Computed values

## hydroxylated rutile SnO2(110), with 4.7 terminal OH and 4.7 bridging OH per nm², C atom (in C2H6In; bonded to 3 H and In; one of 2 alike) of the adsorbed product of the step O-H* + InMe3 → O-InMe2* + CH4, coverage 0.78 per nm²
r²SCAN ΔSCF on r²SCAN+rVV10 geometries results
remark: not checked against measurements; the product may have lower forms
C 1s BE shift relative to C coordinated to 3 H and one In in trimethylindium (TMI) vapor: -0.58 eV
initial-state component of the C 1s core-level shift (CLS) with respect to C bonded to 3 H and In in the free InMe3 molecule: 0.42 eV
final-state (screening) part of the C 1s shift relative to C bonded to 3 H and In in gaseous InMe3: -1.00 eV

## gaseous propionic acid (EtCOOH), C atom (bonded to 2 H and 2 C), isolated molecule
all-electron r²SCAN ΔSCF on r²SCAN+rVV10 geometries results
C 1s core-level shift with respect to C bound to 4 H atoms in gaseous CH₄: 0.57 eV

## bare, unpassivated (101̄0) AlN, C atom (in C6H18N3Ti; bonded to 3 H and N; C-N 1.46 Å) of the adsorbed product of the step Ti(NMe2)4 → Ti(NMe2)3* + NMe2*, coverage 1.08 per nm²
PBEsol ΔSCF on r²SCAN+rVV10 geometries results
remark: not checked against measurements; the product may have lower forms
C 1s binding energy shift with respect to C bonded to 3 H and N in gaseous tetrakis(dimethylamido)titanium, average of 8 such atoms: -0.56 eV

## bare Ru(0001) slab, C atom (bonded to 3 H and C; one of 4 alike) of intact adsorbed Zr(NEtMe)4, coverage 0.63 per nm²
RPBE ΔSCF on r²SCAN+rVV10 geometries results
remark: not checked against measurements
core-level C 1s binding-energy shift (relative to C bonded to 3 H and C in gaseous Zr(NEtMe)4, after adding the adsorbate-free surface's work function): -0.49 eV

## anatase TiO₂(001) hydroxylated to 4.7 terminal OH groups/nm², C atom (bonded to 3 H and C) of intact adsorbed BuNH2, coverage 0.78 per nm²
r²SCAN ΔSCF on r²SCAN+rVV10 geometries results
remark: not checked against measurements; the real surface's full reconstruction is left out; at best metastable, as a reacted form is lower
core-level C 1s binding-energy shift (relative to C bonded to 3 H and C in gaseous BuNH2): -0.32 eV
initial-state part of the C 1s shift (relative to C bonded to 3 H and C in gaseous BuNH2): 0.60 eV
final-state (screening) part of the C 1s shift (relative to C bonded to 3 H and C in gaseous BuNH2): -0.92 eV

## amorphous SiO₂ with 4.1 OH groups/nm², C atom (in a molecule with no bond to the surface; bonded to H, 2 C and Ru; C-C 1.43 to 1.52 Å, C-Ru 2.18 Å; one of 4 alike) of intact adsorbed (benzene)(1,3-cyclohexadiene)ruthenium, coverage 0.69 per nm²
PBEsol ΔSCF on r²SCAN+rVV10 geometries results
remark: not checked against measurements; one small patch, and a learned potential made the glass; the surface is metastable, as it has a lower form
core-level C 1s binding-energy shift (relative to C bonded to H, 2 C and Ru in gaseous Ru(C6H6)(chd), a mean over 4 such atoms): -0.14 eV

## (2×1)-reconstructed Si(100) surface with one Si–OH and one Si–H per dimer, all Si–OH on the same side of the row, C atom (in C4H12O4Ti; bonded to 3 H and O; C-O 1.42 Å) of reacted Ti(OMe)4 (turned into C4H13O5Ti (with OH from the slab, on Si)), coverage 0.85 per nm²
HSE06 ΔSCF on r²SCAN+rVV10 geometries results
remark: not checked against measurements; the surface is metastable, as it has a lower form; other products may be lower
core-level C 1s binding-energy shift (relative to C bonded to 3 H and O in gaseous Ti(OMe)4): -1.32 eV

## monoclinic HfO₂(001) hydroxylated to 7.6 bridged OH groups/nm², C atom (in C5HF6O2; bonded to O and 2 C; one of 2 alike) of reacted hexafluoroacetylacetone (enol) (split into C5HF6O2 (on Hf) and H (on O)), coverage 0.95 per nm²
PBEsol ΔSCF on r²SCAN+rVV10 geometries results
remark: not checked against measurements; other products may be lower; less sure, as electrons probably drifted into a level that the hole pulls down
core-level C 1s binding-energy shift (relative to C bonded to O and 2 C in gaseous Hhfac, a mean over 2 such atoms): -1.89 eV

## nitrided SiO₂ film on the polar 4H-SiC surfaces, C atom (bonded to 1 H at 1.10 Å and 3 Si at 1.90 to 2.15 Å; 2.2 Å from the defect's centre; 0.9 Å into the amorphous SiO2 from the interface at the Si face (0001) of 4H-SiC) at an O vacancy (charge +1; spin moment 1 μB; 2.0 Å into the amorphous SiO2 from the interface at the Si face (0001) of 4H-SiC) in a stack
PBEsol ΔSCF on HSE06 geometries results
remark: atoms' shifts narrowly missed their lab check; one small model of the interface; the mean of any spin-split line; atoms move off their sites; the carrier is trapped on other atoms nearby; includes this model's interface dipole
C 1s core-level shift relative to the mean binding energy inside defect-free 4H-SiC: 0.73 eV

## bare 4H-SiC(112̄0), C atom (bonded to 3 H and C) of intact adsorbed acetic acid, coverage 0.93 per nm²
PBEsol ΔSCF on r²SCAN+rVV10 geometries results
remark: not checked against measurements; at best metastable, as a reacted form is lower
C 1s binding energy minus that of C bonded to 3 H and C in gaseous AcOH: -1.54 eV

## bare, unpassivated (100) TiN, C atom (in C5H5; bonded to H and 2 C; C-C 1.39 to 1.43 Å; one of 2 alike) of reacted NiCp2 (split into C5H5Ni (on N) and C5H5 (on Ti)), coverage 0.86 per nm²
RPBE ΔSCF on r²SCAN+rVV10 geometries results
remark: not checked against measurements; other products may be lower
XPS chemical shift of C 1s vs. C bonded to 4 H in CH₄(g) (adsorbate-free surface work function added): -4.38 eV

## bare, unpassivated (110) In₀.₅Ga₀.₅As, C atom (bonded to H and 2 C; one of 3 alike) of intact adsorbed pyridine, coverage 0.69 per nm²
HSE06 ΔSCF on r²SCAN+rVV10 geometries results
remark: not checked against measurements; the alloy is an ordered stand-in; less sure, as electrons probably drifted into a level that the hole pulls down
C 1s core-electron binding-energy shift relative to C bonded to H and 2 C in pyridine vapor, mean over 3 such atoms: -0.44 eV